Relaxed structures from a DFT study of these cases:
- SiH3(NSi2H6) adsorbed on a full inhibitor layer of aniline (bound by aniline → C6H6N* + ½ H2; 5.4 per nm²) on bare Cu(111)
- the reaction [C6H6N]* + SiH3(NSi2H6) → NSi2H6* + [C6H6N]SiH3 at a full inhibitor layer of aniline (bound by aniline → C6H6N* + ½ H2; 5.4 per nm²) on bare Cu(111)
- the reaction SiH3(NSi2H6) → SiH3* + NSi2H6* at a full inhibitor layer of aniline (bound by aniline → C6H6N* + ½ H2; 5.4 per nm²) on bare Cu(111)
- SiH3(NSi2H6) adsorbed on a full inhibitor layer of aniline (bound by aniline → C6H6N* + ½ H2; 5.4 per nm²), less one molecule per cell, on bare Cu(111)
- the reaction SiH3(NSi2H6) → SiH2(NSi2H6)* + H* at a full inhibitor layer of aniline (bound by aniline → C6H6N* + ½ H2; 5.4 per nm²), less one molecule per cell, on bare Cu(111)
- the reaction SiH3(NSi2H6) → SiH3* + NSi2H6* at a full inhibitor layer of aniline (bound by aniline → C6H6N* + ½ H2; 5.4 per nm²), less one molecule per cell, on bare Cu(111)
- the reaction [C6H6N]* + SiH3(NSi2H6) → NSi2H6* + [C6H6N]SiH3 at a full inhibitor layer of aniline (bound by aniline → C6H6N* + ½ H2; 5.4 per nm²), less one molecule per cell, on bare Cu(111)

They can include metastable forms and reference structures, such as a clean host or a free molecule. Learned potentials proposed many of the starting structures, and made any amorphous part.

A slab (C48Cu108H57N9Si3), relaxed in r2SCAN+rVV10 with the first 54 atoms held:
225
Lattice="13.0813 0 0 -6.5407 11.3288 0 0 0 30" pbc="T T F"
Cu 2.907 0 6
Cu 7.267 0 6
Cu 11.628 0 6
Cu 0.727 1.259 6
Cu 5.087 1.259 6
Cu 9.448 1.259 6
Cu -1.454 2.518 6
Cu 2.907 2.518 6
Cu 7.267 2.518 6
Cu 0.727 3.776 6
Cu 5.087 3.776 6
Cu 9.448 3.776 6
Cu -1.454 5.035 6
Cu 2.907 5.035 6
Cu 7.267 5.035 6
Cu -3.634 6.294 6
Cu 0.727 6.294 6
Cu 5.087 6.294 6
Cu -1.454 7.553 6
Cu 2.907 7.553 6
Cu 7.267 7.553 6
Cu -3.634 8.811 6
Cu 0.727 8.811 6
Cu 5.087 8.811 6
Cu -5.814 10.07 6
Cu -1.453 10.07 6
Cu 2.907 10.07 6
Cu 1.454 0 8.056
Cu 5.814 0 8.056
Cu 10.174 0 8.056
Cu -0.727 1.259 8.056
Cu 3.634 1.259 8.056
Cu 7.994 1.259 8.056
Cu 1.454 2.518 8.056
Cu 5.814 2.518 8.056
Cu 10.174 2.518 8.056
Cu -0.727 3.776 8.056
Cu 3.634 3.776 8.056
Cu 7.994 3.776 8.056
Cu -2.907 5.035 8.056
Cu 1.454 5.035 8.056
Cu 5.814 5.035 8.056
Cu -0.727 6.294 8.056
Cu 3.634 6.294 8.056
Cu 7.994 6.294 8.056
Cu -2.907 7.553 8.056
Cu 1.454 7.553 8.056
Cu 5.814 7.553 8.056
Cu -5.087 8.811 8.056
Cu -0.727 8.811 8.056
Cu 3.634 8.811 8.056
Cu -2.907 10.07 8.056
Cu 1.454 10.07 8.056
Cu 5.814 10.07 8.056
Cu 8.681 0.002 10.065
Cu 6.526 1.21 10.093
Cu 2.172 1.282 10.143
Cu 10.897 1.257 10.1
Cu 4.346 2.501 10.09
Cu 8.713 2.521 10.085
Cu 6.489 3.749 10.098
Cu 10.893 3.746 10.092
Cu 2.183 3.779 10.114
Cu 0.015 5.043 10.08
Cu 4.327 5.005 10.138
Cu 8.742 4.995 10.133
Cu -2.227 6.276 10.097
Cu 2.192 6.317 10.124
Cu 6.561 6.272 10.091
Cu 0.023 7.544 10.131
Cu 4.37 7.539 10.08
Cu -2.193 8.792 10.073
Cu 2.173 8.799 10.076
Cu -0.041 10.043 10.131
Cu 4.386 10.04 10.066
Cu -4.353 10.055 10.116
Cu -6.518 11.32 10.099
Cu -2.229 11.306 10.13
Cu -0.023 2.475 10.162
Cu 8.72 7.543 10.156
Cu 6.54 8.746 10.168
Cu -1.435 5.035 12.026
Cu -1.442 7.5 12.042
Cu 2.915 10.158 11.978
Cu 11.629 0.009 12.065
Cu 5.083 1.217 12.071
Cu 9.414 1.223 12.085
Cu 7.254 2.444 12.068
Cu 0.715 3.762 12.077
Cu 7.255 4.926 12.061
Cu 5.123 6.249 12.059
Cu 3.026 7.662 12.13
Cu 7.263 10.014 12.079
Cu 2.825 0.081 12.204
Cu -1.455 2.533 12.243
Cu 2.958 2.611 12.179
Cu 9.427 3.661 12.232
Cu 2.848 5.164 12.186
Cu 9.436 6.209 12.246
Cu 0.702 6.299 12.239
Cu -3.616 8.787 12.172
Cu 0.794 8.798 12.172
Cu 5.153 8.818 12.229
Cu -1.55 10.033 12.158
Cu 0.673 11.305 12.234
Cu 0.691 1.242 12.283
Cu 5.114 3.741 12.251
Cu 7.278 7.432 12.299
N 3.957 3.322 13.836
N 1.887 5.999 13.822
N 3.888 8.609 13.766
N -2.629 9.369 13.828
N 0.552 10.056 13.764
N 1.817 0.757 13.885
N 10.758 3.314 13.859
N 8.377 6.736 13.898
H 7.314 4.215 13.956
H -2.354 4.319 14.049
H -1.524 6.867 13.988
H 3.406 9.488 13.97
H -0.34 9.599 13.963
H 3.501 4.195 14.098
H 2.323 6.891 14.053
H 7.116 9.672 14.064
H 5.183 0.908 14.214
H 2.275 1.614 14.19
H 0.728 3.587 14.236
H -3.063 10.229 14.16
H 5.101 6.244 14.318
H -4.298 7.601 14.251
H 11.601 0.792 14.377
H 8.355 0.972 14.531
C 7.608 4.629 14.929
C -1.689 7.373 14.947
C 1.511 0.037 15.048
C 4.321 2.713 15.048
C 1.552 5.416 15.05
C 8.147 5.917 15.016
C 4.281 8.119 15.021
C -2.254 8.653 14.981
C -5.645 10.111 15.018
C 1.081 10.343 15.039
C 4.937 1.461 15.127
C 10.898 2.697 15.111
C 0.971 4.15 15.144
C 4.88 6.869 15.188
C 8.218 0.242 15.328
C 11.375 1.389 15.262
H 7 2.843 15.931
H 0.418 8.478 15.869
C 7.416 3.835 16.048
H -0.918 5.71 16.045
H 3.595 9.878 16.045
C -1.347 6.7 16.109
H 6.755 8.409 16.106
C 0.87 9.436 16.087
H 3.557 4.344 16.218
H 10.24 4.44 16.178
C 1.831 6.103 16.242
H 2.279 7.087 16.195
C 4.037 8.896 16.162
C -2.464 9.225 16.244
C 7.212 9.385 16.174
C 1.862 0.55 16.308
C 4.038 3.377 16.252
C 10.631 3.435 16.274
C 8.479 6.376 16.301
H -2.913 10.206 16.303
C 5.259 0.906 16.357
H 2.348 1.515 16.369
H 0.253 2.607 16.423
C 0.694 3.59 16.378
H -4.175 7.364 16.412
H -0.804 11.268 16.396
C 11.618 0.866 16.523
C 5.196 6.408 16.456
C 8.526 0.577 16.638
H 5.659 5.44 16.563
H 5.469 11.192 16.612
H 8.929 1.557 16.845
C 7.739 4.314 17.314
C 8.269 5.593 17.427
C -1.547 7.291 17.353
C 4.346 8.425 17.427
C -2.109 8.56 17.406
C 1.194 9.772 17.391
C -5.518 9.907 17.416
C 4.981 1.578 17.542
C 4.367 2.823 17.477
C 10.878 2.91 17.532
C 1.547 5.54 17.476
C -4.932 11.165 17.47
C 0.976 4.276 17.555
C 4.925 7.173 17.586
C 11.388 1.624 17.668
C 1.744 11.017 17.678
H 7.581 3.69 18.186
H 1.01 9.052 18.181
H -1.272 6.758 18.256
H 4.138 9.056 18.284
H 7.383 9.325 18.312
H 1.896 0.274 18.42
H 4.135 3.375 18.382
H 10.674 3.52 18.406
H 8.539 5.994 18.399
H 1.779 6.101 18.375
H -2.282 9.048 18.359
H 5.244 1.129 18.493
H 0.748 3.822 18.512
H 11.598 1.208 18.646
H 5.18 6.795 18.569
H 1.983 11.299 18.698
H 5.019 10.629 20.018
H 1.581 1.914 20.073
H -4.147 8.811 20.2
H 6.212 8.59 20.583
H -3.047 10.937 20.634
Si 5.946 9.994 20.986
N -5.624 10.843 21.027
Si -4.11 9.999 21.086
Si 0.919 1.24 21.219
H -0.494 1.689 21.309
H 5.283 9.989 22.317
H 1.638 1.631 22.46
H -3.779 9.547 22.463

A slab (C48Cu108H57N9Si3), relaxed in r2SCAN+rVV10 with the first 54 atoms held:
225
Lattice="13.0813 0 0 -6.5407 11.3288 0 0 0 30" pbc="T T F"
Cu 2.907 0 6
Cu 7.267 0 6
Cu 11.628 0 6
Cu 0.727 1.259 6
Cu 5.087 1.259 6
Cu 9.448 1.259 6
Cu -1.454 2.518 6
Cu 2.907 2.518 6
Cu 7.267 2.518 6
Cu 0.727 3.776 6
Cu 5.087 3.776 6
Cu 9.448 3.776 6
Cu -1.454 5.035 6
Cu 2.907 5.035 6
Cu 7.267 5.035 6
Cu -3.634 6.294 6
Cu 0.727 6.294 6
Cu 5.087 6.294 6
Cu -1.454 7.553 6
Cu 2.907 7.553 6
Cu 7.267 7.553 6
Cu -3.634 8.811 6
Cu 0.727 8.811 6
Cu 5.087 8.811 6
Cu -5.814 10.07 6
Cu -1.453 10.07 6
Cu 2.907 10.07 6
Cu 1.454 0 8.056
Cu 5.814 0 8.056
Cu 10.174 0 8.056
Cu -0.727 1.259 8.056
Cu 3.634 1.259 8.056
Cu 7.994 1.259 8.056
Cu 1.454 2.518 8.056
Cu 5.814 2.518 8.056
Cu 10.174 2.518 8.056
Cu -0.727 3.776 8.056
Cu 3.634 3.776 8.056
Cu 7.994 3.776 8.056
Cu -2.907 5.035 8.056
Cu 1.454 5.035 8.056
Cu 5.814 5.035 8.056
Cu -0.727 6.294 8.056
Cu 3.634 6.294 8.056
Cu 7.994 6.294 8.056
Cu -2.907 7.553 8.056
Cu 1.454 7.553 8.056
Cu 5.814 7.553 8.056
Cu -5.087 8.811 8.056
Cu -0.727 8.811 8.056
Cu 3.634 8.811 8.056
Cu -2.907 10.07 8.056
Cu 1.454 10.07 8.056
Cu 5.814 10.07 8.056
Cu 8.681 0 10.06
Cu 6.528 1.208 10.084
Cu 2.17 1.28 10.136
Cu 10.896 1.251 10.095
Cu 4.345 2.5 10.081
Cu 8.714 2.519 10.082
Cu 6.487 3.747 10.09
Cu 10.892 3.742 10.087
Cu 2.181 3.776 10.106
Cu 0.014 5.042 10.073
Cu 4.323 5.003 10.13
Cu 8.743 4.992 10.128
Cu -2.229 6.273 10.09
Cu 2.19 6.316 10.118
Cu 6.56 6.269 10.085
Cu 0.023 7.542 10.127
Cu 4.367 7.538 10.074
Cu 8.719 7.539 10.149
Cu -2.195 8.787 10.065
Cu 2.169 8.798 10.077
Cu -0.041 10.041 10.125
Cu 4.385 10.036 10.062
Cu -4.353 10.052 10.11
Cu -6.521 11.316 10.094
Cu -2.232 11.304 10.118
Cu -0.026 2.469 10.151
Cu 6.537 8.741 10.159
Cu -1.434 5.038 12.017
Cu 5.119 6.247 12.043
Cu -1.445 7.497 12.032
Cu 2.916 10.157 11.976
Cu 11.63 0.005 12.061
Cu 5.082 1.214 12.05
Cu 9.414 1.222 12.077
Cu 7.253 2.445 12.059
Cu 0.711 3.758 12.058
Cu 7.252 4.922 12.051
Cu 3.022 7.661 12.125
Cu -1.562 10.028 12.138
Cu 7.258 10.01 12.064
Cu 2.818 0.077 12.196
Cu -1.456 2.527 12.232
Cu 2.957 2.609 12.167
Cu 5.11 3.738 12.237
Cu 9.429 3.661 12.233
Cu 2.841 5.162 12.18
Cu 9.432 6.21 12.238
Cu 0.701 6.3 12.235
Cu -3.62 8.784 12.166
Cu 0.783 8.8 12.178
Cu 5.149 8.815 12.226
Cu 0.676 11.31 12.224
Cu 0.688 1.238 12.275
Cu 7.275 7.43 12.289
N 3.957 3.32 13.825
N 10.755 3.309 13.846
N 1.883 5.995 13.822
N 3.886 8.604 13.764
N -2.627 9.368 13.827
N 0.538 10.07 13.753
N 1.816 0.757 13.879
H 7.299 4.225 13.942
N 8.371 6.745 13.889
H -2.327 4.314 14.034
H -1.522 6.867 13.99
H 3.399 9.48 13.964
H -0.378 9.664 13.951
H 3.503 4.194 14.088
H 2.324 6.885 14.05
H 7.126 9.668 14.092
H 5.163 0.896 14.213
H 2.274 1.617 14.175
H 0.708 3.591 14.245
H -4.303 7.607 14.246
H -3.064 10.226 14.158
H 5.108 6.246 14.342
H 11.588 0.784 14.388
H 8.331 0.977 14.569
C 7.598 4.635 14.912
C -1.694 7.37 14.948
C 4.329 2.717 15.038
C 8.139 5.922 15.004
C 4.287 8.128 15.023
C -2.261 8.649 14.981
C -5.64 10.121 15.038
C 1.075 10.332 15.033
C 1.512 0.049 15.051
C 4.934 1.459 15.122
C 10.885 2.695 15.102
C 0.96 4.152 15.149
C 1.548 5.414 15.052
C 4.889 6.881 15.204
C 8.204 0.228 15.349
C 11.358 1.388 15.266
H 0.421 8.445 15.813
H 7.001 2.841 15.907
C 7.414 3.834 16.028
H -0.917 5.71 16.048
H 3.601 9.899 16.023
C -1.352 6.698 16.111
C 0.867 9.399 16.057
C 4.064 3.394 16.239
H 3.587 4.364 16.2
H 10.232 4.449 16.151
C 1.837 6.101 16.243
H 2.291 7.082 16.193
H 6.768 8.434 16.154
C 4.044 8.92 16.154
C -2.478 9.219 16.245
C 7.222 9.413 16.208
C 1.864 0.581 16.303
H 2.348 1.547 16.349
C 10.616 3.443 16.258
C 8.472 6.377 16.291
H -2.929 10.199 16.305
C 5.265 0.914 16.355
H 0.238 2.616 16.435
C 0.685 3.596 16.387
H -4.186 7.365 16.406
H -0.808 11.271 16.399
C 11.599 0.877 16.533
C 5.202 6.436 16.479
H 5.663 5.469 16.6
H 5.454 11.204 16.63
C 8.507 0.535 16.668
H 8.905 1.512 16.901
C 7.742 4.307 17.294
C 8.268 5.587 17.412
C -1.559 7.286 17.355
C 4.35 8.466 17.425
C -2.127 8.552 17.408
C 1.185 9.706 17.368
C -5.508 9.953 17.441
C 5.01 1.602 17.536
C 4.405 2.851 17.466
C 10.863 2.93 17.521
C 1.555 5.541 17.478
C -4.926 11.214 17.477
C 0.979 4.28 17.561
C 4.926 7.213 17.598
C 11.367 1.644 17.671
C 1.728 10.947 17.684
H 1.004 8.967 18.141
H 7.595 3.673 18.161
H -1.282 6.753 18.257
H 4.142 9.105 18.276
H 7.39 9.391 18.35
H 1.899 0.338 18.421
H 4.192 3.418 18.366
H 10.667 3.557 18.385
H 8.537 5.987 18.384
H 1.797 6.102 18.375
H -2.309 9.037 18.362
H 5.285 1.163 18.488
H 0.753 3.828 18.52
H 5.176 6.846 18.586
H 11.581 1.238 18.653
H 1.963 11.201 18.71
H 8.659 1.916 19.692
H 6.317 5.473 20.028
H -2.497 5.593 20.182
H 6.126 3.132 20.637
Si 9.107 2.619 20.915
H 10.588 2.736 20.915
N 8.457 4.226 20.978
Si 6.736 4.437 20.999
H 8.698 6.812 21.096
Si 9.515 5.577 21.209
H 8.691 1.816 22.094
H 6.247 4.835 22.344
H -2.919 5.553 22.546

A slab (C48Cu108H57N9Si3), relaxed in r2SCAN+rVV10 with the first 54 atoms held:
225
Lattice="13.0813 0 0 -6.5407 11.3288 0 0 0 30" pbc="T T F"
Cu 2.907 0 6
Cu 7.267 0 6
Cu 11.628 0 6
Cu 0.727 1.259 6
Cu 5.087 1.259 6
Cu 9.448 1.259 6
Cu -1.454 2.518 6
Cu 2.907 2.518 6
Cu 7.267 2.518 6
Cu 0.727 3.776 6
Cu 5.087 3.776 6
Cu 9.448 3.776 6
Cu -1.454 5.035 6
Cu 2.907 5.035 6
Cu 7.267 5.035 6
Cu -3.634 6.294 6
Cu 0.727 6.294 6
Cu 5.087 6.294 6
Cu -1.454 7.553 6
Cu 2.907 7.553 6
Cu 7.267 7.553 6
Cu -3.634 8.811 6
Cu 0.727 8.811 6
Cu 5.087 8.811 6
Cu -5.814 10.07 6
Cu -1.453 10.07 6
Cu 2.907 10.07 6
Cu 1.454 0 8.056
Cu 5.814 0 8.056
Cu 10.174 0 8.056
Cu -0.727 1.259 8.056
Cu 3.634 1.259 8.056
Cu 7.994 1.259 8.056
Cu 1.454 2.518 8.056
Cu 5.814 2.518 8.056
Cu 10.174 2.518 8.056
Cu -0.727 3.776 8.056
Cu 3.634 3.776 8.056
Cu 7.994 3.776 8.056
Cu -2.907 5.035 8.056
Cu 1.454 5.035 8.056
Cu 5.814 5.035 8.056
Cu -0.727 6.294 8.056
Cu 3.634 6.294 8.056
Cu 7.994 6.294 8.056
Cu -2.907 7.553 8.056
Cu 1.454 7.553 8.056
Cu 5.814 7.553 8.056
Cu -5.087 8.811 8.056
Cu -0.727 8.811 8.056
Cu 3.634 8.811 8.056
Cu -2.907 10.07 8.056
Cu 1.454 10.07 8.056
Cu 5.814 10.07 8.056
Cu 8.682 0.003 10.057
Cu 6.533 1.216 10.085
Cu 2.174 1.282 10.138
Cu 10.903 1.267 10.092
Cu -0.017 2.477 10.138
Cu 4.343 2.504 10.082
Cu 8.729 2.532 10.088
Cu 6.488 3.749 10.091
Cu -2.17 3.774 10.121
Cu 2.17 3.786 10.105
Cu -0.032 5.043 10.123
Cu 4.322 5.006 10.133
Cu 8.748 4.998 10.124
Cu -2.215 6.238 10.142
Cu 2.178 6.317 10.117
Cu 6.559 6.272 10.086
Cu 0.011 7.531 10.122
Cu 4.364 7.538 10.078
Cu -2.194 8.78 10.066
Cu 2.173 8.799 10.072
Cu -0.042 10.044 10.118
Cu 4.39 10.039 10.061
Cu -4.353 10.051 10.108
Cu -6.516 11.321 10.093
Cu -2.229 11.303 10.12
Cu 8.726 7.534 10.15
Cu 6.537 8.739 10.17
Cu 0.725 3.745 12.047
Cu 7.263 4.925 12.05
Cu -1.453 7.486 12.019
Cu 2.919 10.158 11.968
Cu 11.633 0.008 12.053
Cu 5.089 1.221 12.05
Cu 9.423 1.228 12.071
Cu 7.27 2.449 12.064
Cu 5.12 6.246 12.05
Cu 3.034 7.655 12.133
Cu 0.788 8.786 12.141
Cu -1.556 10.034 12.14
Cu 7.258 10.015 12.067
Cu 2.826 0.076 12.19
Cu -1.441 2.536 12.182
Cu 2.966 2.616 12.165
Cu 5.122 3.744 12.236
Cu 9.459 3.681 12.225
Cu 2.829 5.173 12.169
Cu 9.404 6.224 12.217
Cu 0.679 6.277 12.19
Cu -3.622 8.785 12.157
Cu 5.147 8.822 12.246
Cu 0.674 11.301 12.213
Cu 0.704 1.237 12.284
Cu 7.262 7.441 12.301
N 0.548 10.038 13.746
N 3.966 3.32 13.833
N 10.971 3.465 13.789
N 3.857 8.604 13.793
N -2.641 9.37 13.824
N 1.84 0.735 13.912
H -2.075 4.48 13.881
N 1.751 6.064 13.865
N 8.387 6.751 13.908
H -0.333 9.561 13.94
H 7.301 4.244 13.99
H -1.548 6.865 13.961
H 3.381 9.492 13.969
H 3.53 4.203 14.093
H 2.148 6.978 14.081
H 7.076 9.691 14.119
H 5.149 0.88 14.222
H 2.324 1.584 14.197
H 0.694 3.617 14.204
H -4.29 7.62 14.247
H -3.071 10.232 14.154
H 11.818 1.006 14.34
H 5.07 6.26 14.396
H 8.29 0.986 14.485
C -1.69 7.378 14.921
C 4.347 2.721 15.038
C 10.993 2.871 15.035
C 7.584 4.67 14.958
C 8.139 5.955 15.03
C -2.259 8.659 14.963
C 1.062 10.347 15.014
C 1.541 0.027 15.078
C 4.937 1.455 15.128
C 0.998 4.131 15.118
C 1.518 5.427 15.056
C 4.242 8.145 15.055
C -5.665 10.123 15.066
C 11.476 1.559 15.214
C 8.175 0.262 15.29
C 4.844 6.898 15.253
H 0.43 8.486 15.869
H 6.937 2.912 15.978
H -0.854 5.747 16
H 3.565 9.928 16.045
C 7.367 3.899 16.088
H 10.059 4.508 16.099
C -1.306 6.73 16.083
C 0.865 9.454 16.077
C 4.114 3.41 16.238
C 10.559 3.554 16.205
H 3.677 4.396 16.19
H 6.689 8.456 16.173
C 4.001 8.946 16.184
C -2.453 9.228 16.233
C 7.176 9.419 16.233
C 1.944 0.517 16.336
H 0.644 2.406 16.315
C 0.903 3.456 16.328
C 1.84 6.068 16.287
C 8.467 6.425 16.316
H 2.216 7.083 16.264
H -2.916 10.202 16.295
C 5.266 0.915 16.363
H 2.518 1.431 16.384
H -4.177 7.408 16.419
H -0.823 11.266 16.408
C 11.609 0.992 16.47
C 5.163 6.47 16.533
H 12.043 0.004 16.558
C 8.454 0.623 16.597
H 5.636 5.51 16.66
H 8.803 1.625 16.786
C -1.474 7.325 17.328
C 7.677 4.391 17.353
C -2.065 8.581 17.39
C 1.17 9.816 17.378
C 5.029 1.61 17.544
C 4.451 2.871 17.468
C 10.579 2.923 17.471
C 1.279 4.078 17.548
C 1.735 5.418 17.488
C 8.233 5.663 17.451
C 4.302 8.502 17.46
C -5.534 9.935 17.472
C -4.882 11.161 17.509
C 11.188 1.661 17.617
Cu -0.765 3.951 17.557
C 4.884 7.254 17.648
C 1.689 11.076 17.652
H 7.478 3.79 18.233
H -1.144 6.822 18.228
H 0.99 9.105 18.177
H 10.006 3.366 18.279
H -2.223 9.071 18.345
H 4.091 9.15 18.305
H 1.485 3.46 18.419
H 4.27 3.456 18.365
H 2.049 5.93 18.39
H 8.49 6.08 18.421
H 7.339 9.377 18.377
H 1.991 0.254 18.453
H 5.303 1.17 18.496
H 11.227 1.174 18.584
H 5.145 6.899 18.639
H 8.441 0.052 18.671
H -1.183 4.835 19.043
H 1.212 7.656 19.999
H -0.378 2.88 20.277
Si -0.693 4.322 20.39
H 3.311 5.264 20.591
H 2.245 3.08 20.665
N 0.697 5.195 20.909
Si 0.575 6.922 21.12
Si 2.24 4.452 21.223
H -0.866 7.27 21.184
H -1.853 4.527 21.296
H 1.252 7.307 22.384
H 2.505 4.389 22.682

A slab (C42Cu108H51N8Si3), relaxed in r2SCAN+rVV10 with the first 54 atoms held:
212
Lattice="13.0813 0 0 -6.5407 11.3288 0 0 0 30" pbc="T T F"
Cu 2.907 0 6
Cu 7.267 0 6
Cu 11.628 0 6
Cu 0.727 1.259 6
Cu 5.087 1.259 6
Cu 9.448 1.259 6
Cu -1.454 2.518 6
Cu 2.907 2.518 6
Cu 7.267 2.518 6
Cu 0.727 3.776 6
Cu 5.087 3.776 6
Cu 9.448 3.776 6
Cu -1.454 5.035 6
Cu 2.907 5.035 6
Cu 7.267 5.035 6
Cu -3.634 6.294 6
Cu 0.727 6.294 6
Cu 5.087 6.294 6
Cu -1.454 7.553 6
Cu 2.907 7.553 6
Cu 7.267 7.553 6
Cu -3.634 8.811 6
Cu 0.727 8.811 6
Cu 5.087 8.811 6
Cu -5.814 10.07 6
Cu -1.453 10.07 6
Cu 2.907 10.07 6
Cu 1.454 0 8.056
Cu 5.814 0 8.056
Cu 10.174 0 8.056
Cu -0.727 1.259 8.056
Cu 3.634 1.259 8.056
Cu 7.994 1.259 8.056
Cu 1.454 2.518 8.056
Cu 5.814 2.518 8.056
Cu 10.174 2.518 8.056
Cu -0.727 3.776 8.056
Cu 3.634 3.776 8.056
Cu 7.994 3.776 8.056
Cu -2.907 5.035 8.056
Cu 1.454 5.035 8.056
Cu 5.814 5.035 8.056
Cu -0.727 6.294 8.056
Cu 3.634 6.294 8.056
Cu 7.994 6.294 8.056
Cu -2.907 7.553 8.056
Cu 1.454 7.553 8.056
Cu 5.814 7.553 8.056
Cu -5.087 8.811 8.056
Cu -0.727 8.811 8.056
Cu 3.634 8.811 8.056
Cu -2.907 10.07 8.056
Cu 1.454 10.07 8.056
Cu 5.814 10.07 8.056
Cu 6.538 1.203 10.099
Cu 10.894 1.226 10.069
Cu 2.173 1.277 10.114
Cu -0.005 2.482 10.101
Cu 4.351 2.496 10.086
Cu 8.714 2.514 10.063
Cu 2.172 3.776 10.103
Cu 6.49 3.75 10.094
Cu 10.903 3.76 10.069
Cu 4.316 5.001 10.132
Cu 8.731 5.036 10.089
Cu 0.008 5.057 10.085
Cu -2.211 6.291 10.107
Cu 2.186 6.313 10.135
Cu 6.551 6.283 10.087
Cu 4.356 7.537 10.093
Cu -2.184 8.798 10.081
Cu 2.174 8.794 10.11
Cu 4.386 10.024 10.091
Cu -4.364 10.056 10.115
Cu -6.523 11.314 10.102
Cu -2.224 11.304 10.126
Cu 2.15 11.319 10.073
Cu -4.359 7.561 10.157
Cu 0.029 7.555 10.16
Cu 6.528 8.743 10.179
Cu -0.025 10.047 10.151
Cu 7.256 4.942 12.037
Cu 5.106 6.227 12.048
Cu 2.944 10.136 12.011
Cu 5.105 1.212 12.071
Cu 9.454 1.269 12.081
Cu 7.283 2.467 12.055
Cu 11.596 2.486 12.099
Cu 2.949 2.584 12.144
Cu 0.669 3.741 12.056
Cu 9.466 3.736 12.095
Cu -1.479 5.005 12.067
Cu -1.429 7.513 12.078
Cu 7.23 9.998 12.098
Cu 5.086 11.318 12.091
Cu 2.798 0.09 12.16
Cu 0.668 1.272 12.234
Cu 5.109 3.736 12.24
Cu 2.792 5.101 12.181
Cu -3.602 6.268 12.231
Cu 0.693 6.317 12.25
Cu 2.991 7.603 12.18
Cu -3.594 8.827 12.177
Cu -1.497 10.049 12.164
Cu 7.297 7.419 12.291
Cu 0.794 8.829 12.251
Cu 5.134 8.764 12.295
Cu 0.73 11.327 12.258
N 1.816 0.769 13.825
N 3.963 3.279 13.805
H 8.134 4.111 13.787
N -2.624 9.632 13.792
N 1.638 5.779 13.904
N 8.481 6.797 13.896
N 3.985 8.213 13.859
N 0.752 10.15 13.867
H -0.518 4.134 13.955
H -3.069 10.523 14.015
H 3.37 4.059 14.095
H 5.354 5.841 14.05
H -5.338 9.492 14.06
H 9.493 0.378 14.153
H 2.225 1.631 14.178
H 2.265 6.505 14.244
H 3.534 9.067 14.186
H -0.173 9.859 14.178
H 6.196 1.797 14.251
H -1.539 7.186 14.271
H -4.295 7.69 14.275
C 8.345 4.512 14.788
C 1.165 0.146 14.9
C -0.083 4.354 14.935
C -5.674 10.11 14.896
C 4.354 2.635 14.996
C 1.026 5.205 15.025
C 8.483 5.892 14.968
C 5.031 6.284 14.998
C 4.344 7.502 15.017
C -2.286 9.071 15.031
C 1.494 10.379 15.035
C 5.534 1.896 15.113
C 2.604 11.234 15.074
C -1.722 7.798 15.159
H 8.365 2.552 15.633
C 8.458 3.612 15.834
H -1.57 3.197 15.941
C 0.816 0.886 16.037
H 6.607 8.434 15.957
C 6.794 9.5 15.981
H 1.024 1.946 16.059
C 3.57 2.8 16.147
H 2.667 3.393 16.081
C -0.69 3.819 16.062
H 5.905 4.685 16.12
H -2.958 10.803 16.13
C 5.36 5.619 16.172
H 0.244 9.116 16.246
C -2.533 9.807 16.205
C 1.074 9.808 16.25
C 9.769 0.225 16.274
H 10.622 0.894 16.262
C 5.925 1.38 16.341
C 1.508 5.491 16.316
C 8.684 6.34 16.283
C 4.012 8.031 16.273
H 3.512 8.985 16.318
H 6.865 0.854 16.419
H 2.362 6.148 16.425
C -1.435 7.273 16.409
H -1.043 6.272 16.482
H 8.785 7.404 16.472
C 0.19 0.282 17.114
C 8.689 4.07 17.125
C 6.442 10.25 17.097
C -0.191 4.098 17.331
C 8.793 5.442 17.334
C 3.956 2.271 17.367
C 0.916 4.938 17.441
C 5.011 6.154 17.408
C 4.339 7.37 17.446
C 1.679 10.152 17.448
C 5.145 1.56 17.477
C -2.224 9.284 17.45
C 2.756 11.037 17.476
C -1.674 8.011 17.563
H 8.781 3.371 17.948
H 5.931 9.781 17.928
H -0.083 0.889 17.971
H 3.324 2.43 18.235
H -0.67 3.689 18.212
H 5.271 5.626 18.318
H 8.974 5.826 18.332
H -2.411 9.886 18.332
H 5.467 1.155 18.429
H 1.321 5.179 18.418
H 4.061 7.818 18.395
H 1.304 9.716 18.367
H 3.233 11.305 18.412
H -1.436 7.59 18.533
H 7.47 7.778 18.535
H 2.536 0.136 19.34
Si 7.31 8.062 19.976
H 5.967 8.648 20.209
H -6.165 11.219 20.395
Si -4.725 10.875 20.496
H -2.835 7.163 20.643
N -4.559 9.152 20.577
H 7.423 6.785 20.729
H -1.963 9.407 20.906
Si -3.093 8.499 21.234
H 2.383 0.143 21.735
H -3.16 8.358 22.71
